Simulation summary

B2 LaTl(110) surface, slab thickness = 5.5 Å by r2SCAN -> mean nearest-neighbour (NN) spacing 3.450 Å, slab thickness between the outermost nuclei 3.154 Å, minimum nearest-neighbour distance 3.450 Å
BaPtPdAl2(110) surface in No. 67, slab thickness = 8.9 Å by r2SCAN -> mean nearest-neighbour (NN) spacing 2.646 Å, slab thickness between the outermost nuclei 7.115 Å, minimum nearest-neighbour distance 2.458 Å
GeBiTe3 in No. 162, isolated sheet, 3L by r2SCAN+D3(BJ) -> mean nearest-neighbour (NN) spacing 2.668 Å, thickness t measured between outermost atomic centres 18.57 Å, avg. interlayer spacing 7.274 Å
Au6AgSn8(10-11) surface in No. 148, slab thickness = 13.1 Å by r2SCAN -> mean nearest-neighbour (NN) spacing 2.763 Å, slab thickness between the outermost nuclei 11.81 Å, minimum nearest-neighbour distance 2.684 Å
La2PdAs(001) surface in No. 63, slab thickness = 6.5 Å by r2SCAN -> mean nearest-neighbour (NN) spacing 2.902 Å, slab thickness between the outermost nuclei 4.458 Å, minimum nearest-neighbour distance 2.825 Å
Ru3RhAl4(110) surface in No. 123, slab thickness = 4.2 Å by r2SCAN -> mean nearest-neighbour (NN) spacing 2.529 Å, slab thickness between the outermost nuclei 2.155 Å, minimum nearest-neighbour distance 2.521 Å
CsLiCdTe2 in I-4m2, (100) surface, 6.9 Å film by HSE06 -> mean nearest-neighbour (NN) spacing 2.940 Å, slab thickness between the outermost nuclei 5.011 Å, minimum nearest-neighbour distance 2.608 Å
V8Mo(100) surface in No. 139, slab thickness = 13.4 Å by r2SCAN -> mean nearest-neighbour (NN) spacing 2.531 Å, slab thickness between the outermost nuclei 11.66 Å, minimum nearest-neighbour distance 2.451 Å
IrCu3Al6(11-20) surface in No. 156, slab thickness = 4.1 Å by r2SCAN -> mean nearest-neighbour (NN) spacing 2.464 Å, slab thickness between the outermost nuclei 2.224 Å, minimum nearest-neighbour distance 2.437 Å
Cu2HgGeS3Te(010) surface in No. 8, slab thickness = 4.0 Å by HSE06 -> mean nearest-neighbour (NN) spacing 2.333 Å, slab thickness between the outermost nuclei 3.518 Å, minimum nearest-neighbour distance 2.220 Å
1T-NbTe2 in P-3m1, sheet, 1 layer by r2SCAN+D3(BJ) -> mean nearest-neighbour (NN) spacing 2.801 Å, thickness t measured between outermost atomic centres 3.658 Å, lattice parameter along the a axis 3.676 Å
NbPd2(100) surface in No. 139, slab thickness = 8.4 Å by r2SCAN -> mean nearest-neighbour (NN) spacing 2.633 Å, slab thickness between the outermost nuclei 6.639 Å, minimum nearest-neighbour distance 2.553 Å
Gd2Te3(001) surface in No. 62, slab thickness = 11.6 Å by PBEsol -> mean nearest-neighbour (NN) spacing 2.993 Å, slab thickness between the outermost nuclei 10.77 Å, minimum nearest-neighbour distance 2.889 Å
Ba2Ag2Sn(010) surface in No. 15, slab thickness = 9.4 Å by r2SCAN -> mean nearest-neighbour (NN) spacing 3.020 Å, slab thickness between the outermost nuclei 8.302 Å, minimum nearest-neighbour distance 2.748 Å
B1 PuSb(001) surface, slab thickness = 12.3 Å by PBEsol -> mean nearest-neighbour (NN) spacing 3.058 Å, slab thickness between the outermost nuclei 9.504 Å, minimum nearest-neighbour distance 3.035 Å
TaWCo4(10-10) surface in No. 186, slab thickness = 4.0 Å by r2SCAN -> mean nearest-neighbour (NN) spacing 2.365 Å, slab thickness between the outermost nuclei 2.810 Å, minimum nearest-neighbour distance 2.246 Å